{"formula": "Zr5Te4(100) deposited on cubic ZnS(110)", "xc": "r²SCAN+rVV10 with HSE06 band edges", "remark": "this method failed a lab check: a barrier's change between two metals on one substrate", "barrier height Φ_Bn [eV]": 0.185, "barrier height Φ_Bp [eV]": 3.22}
{"formula": "PdIn on top of BeTe(110)", "xc": "r²SCAN with HSE06 band edges", "remark": "this method failed a lab check: a barrier's change between two contacts on one III–V crystal; this method failed a lab check: a barrier's change between two nitrides or other such compounds on Si or Ge", "barrier height Φ_Bn [eV]": 1.94, "barrier height Φ_Bp [eV]": 0.464}
{"formula": "Pm-3m PrCd(111) on P63mc AlN(0001)B, fit 3", "xc": "r²SCAN+rVV10 with HSE06 band edges", "remark": "this method failed a lab check: a barrier's change between two metals on one substrate; 4f levels left out", "barrier height Φ_Bn [eV]": 2.14, "barrier height Φ_Bp [eV]": 3.50}
{"formula": "Ti5Te4(110) deposited on Zn2SnO4(010) [spinel (110)]", "xc": "r²SCAN+rVV10 with HSE06 band edges", "remark": "this method failed a lab check: a barrier's change between two metals on one substrate", "barrier height Φ_Bn [eV]": -0.0529, "barrier height Φ_Bp [eV]": 2.87}
{"formula": "TbHg(100) deposited on InN(10-10)", "xc": "r²SCAN+rVV10 with HSE06 band edges", "remark": "this method failed a lab check: a barrier's change between two metals on one substrate; 4f levels left out", "barrier height Φ_Bn [eV]": -1.15, "barrier height Φ_Bp [eV]": 1.83}
{"formula": "GdSi on ZnS(001)", "xc": "r²SCAN with HSE06 band edges", "remark": "this method failed a lab check: a barrier's change between two contacts on one III–V crystal; this method failed a lab check: a barrier's change between two nitrides or other such compounds on Si or Ge; 4f levels left out", "barrier height Φ_Bn [eV]": 0.735, "barrier height Φ_Bp [eV]": 2.62}
{"formula": "hexagonal La(0001) deposited on InGaZnO4(11-20)", "xc": "r²SCAN+rVV10 with HSE06 band edges", "remark": "this method failed a lab check: a barrier's change between two metals on one substrate", "barrier height Φ_Bn [eV]": -0.186, "barrier height Φ_Bp [eV]": 3.17}
{"formula": "1L Sb2Te3 on an AuIn2(111) electrode", "xc": "r²SCAN+rVV10 with HSE06 band edges", "remark": "this method failed a lab check: a barrier's change between two contacts, against spectra", "barrier height Φ_Bn [eV]": -0.210, "barrier height Φ_Bp [eV]": 0.944}
{"formula": "Pm-3m TiRu(111) on P-3m1 Ho2O2Se(0001)", "xc": "r²SCAN+rVV10 with HSE06 band edges", "remark": "this method failed a lab check: a barrier's change between two metals on one substrate; 4f levels left out", "barrier height Φ_Bn [eV]": 1.25, "barrier height Φ_Bp [eV]": 1.71}
{"formula": "TiSb2(101) deposited on NaI(100)", "xc": "r²SCAN+rVV10 with HSE06 band edges", "remark": "this method failed a lab check: a barrier's change between two metals on one substrate", "barrier height Φ_Bn [eV]": 1.69, "barrier height Φ_Bp [eV]": 2.77}
{"formula": "NiSi2 on Si(001)", "xc": "r²SCAN with HSE06 band edges", "barrier height Φ_Bn [eV]": 0.265, "barrier height Φ_Bp [eV]": 0.854, "experiment": "NiSi2 on Si: Schottky barrier for electrons = 0.66 eV (single crystal, film, (111) face, n-type, epitaxial mixed A+B orientation, I-V), Schottky barrier for holes = 0.45 eV (single crystal, (111) face, p-type, polycrystalline NiSi2, I-V)"}
{"formula": "tetragonal MoO2(100) deposited on hexagonal BN(0001)", "xc": "r²SCAN+rVV10 with HSE06 band edges", "remark": "this method failed a lab check: a barrier's change between two metals on one substrate", "barrier height Φ_Bn [eV]": 4.84, "barrier height Φ_Bp [eV]": 0.672}
{"formula": "PdSi(101) deposited on NaI(110), fit 2", "xc": "r²SCAN+rVV10 with HSE06 band edges", "remark": "this method failed a lab check: a barrier's change between two metals on one substrate", "barrier height Φ_Bn [eV]": 2.10, "barrier height Φ_Bp [eV]": 2.37}
{"formula": "LaRh(010) deposited on SnO2(110)", "xc": "r²SCAN+rVV10 with HSE06 band edges", "remark": "this method failed a lab check: a barrier's change between two metals on one substrate", "barrier height Φ_Bn [eV]": -0.233, "barrier height Φ_Bp [eV]": 3.09}
{"formula": "Nb6C5(021) deposited on LiF(100)", "xc": "r²SCAN+rVV10 with HSE06 band edges", "remark": "this method failed a lab check: a barrier's change between two metals on one substrate", "barrier height Φ_Bn [eV]": 4.78, "barrier height Φ_Bp [eV]": 7.07}
{"formula": "1L MoTe2 on a Bi(0001) electrode", "xc": "r²SCAN+rVV10 with HSE06 band edges", "remark": "this method failed a lab check: a barrier's change between two contacts, against spectra", "barrier height Φ_Bn [eV]": 0.321, "barrier height Φ_Bp [eV]": 1.06}